{"formula": "B_Si at the NiSi₂(111) (Si-terminated)/TaN(0001) (WC-type, Ta-terminated) coincidence interface", "case": "optimal segregation site, A = 0.88 nm² per solute, coincidence lattice of 7:12 surface meshes, azimuthal rotation 10.9°, TaN strained by -1% and -1%", "xc": "r2SCAN meta-GGA", "remark": "an idealized interface, with no sites tried inside the TaN", "distance between the boron solute and its closest nickel neighbor [Å]": 2.11, "distance between the boron solute and its closest silicon neighbor [Å]": 2.15, "distance between the boron solute and its closest tantalum neighbor [Å]": 2.33, "Bader charge of the B solute [e]": -0.90, "V_Vor(B solute) [Å3]": 12.3}